Computed values

We ran LDA+SOC on a 2D sheet of 1T-HfSe₂ (3 layers thick) and found that its ionisation energy is 5.51 eV.
We ran HSE06@PBE on a 2D sheet of ordered GaTe₀.₅Se₀.₅ (remark: doubtful) and found that its ionisation energy is 5.40 eV.